Calculated properties

When Ba2SeH2 in I4/mmm is calculated with DFT (LDA) (remark: without LO-TO splitting), the highest phonon wavenumber at q = 0 (without LO–TO splitting) is 886 cm^-1.
We ran DFT (PBEsol) on monoclinic CsI2 in C2/m, monoclinic (+1% biaxial strain parallel to (100)) and found that its wavenumber of the lowest-lying optical phonon at the Brillouin zone centre (negative if imaginary) is 10.69 cm^-1, its direction-averaged optical dielectric constant is 4.516 and its polarization-averaged long-wavelength refractive index is 2.125.
When CaMn2P2 in P-3m1 (+1.5% uniaxial strain along [0001], other dimensions held) is calculated with DFT (PBEsol), the wavenumber of the lowest-lying optical phonon at the Brillouin zone centre (negative if imaginary) is 153.4 cm^-1.
When La2AlSi in Amm2 is calculated with HSE12, the calculated electronic band gap is 0.00 eV.
When trigonal AsSeCl in P3m1, trigonal is calculated with vdW-DF-C09 (remark: without LO-TO splitting), the highest phonon wavenumber at q = 0 (without LO–TO splitting) is 281 cm^-1.
When SiSn in P63mc (-1.5% biaxial strain in the (0001) plane) is calculated with MACE-MPA-0 (machine-learned potential), the E(ε) − E(0) is 4.734 meV atom⁻¹ and the mean biaxial stress (tension positive) is -1.887 GPa.
We ran PBEsol+DMFT on tetragonal TiAgAl6 in P4/mmm, tetragonal and found that its largest paramagnetic-state d-shell local moment at long times is 0.199 μB, its maximum instantaneous local moment of a d shell is 1.679 μB and its mass enhancement factor is 1.074.
When triclinic MgGa2Se3Te in P1, triclinic (-0.75% uniaxial strain parallel to [010]) is calculated with vdW-DF2, the volume per atom is 30.1 Å^3/atom.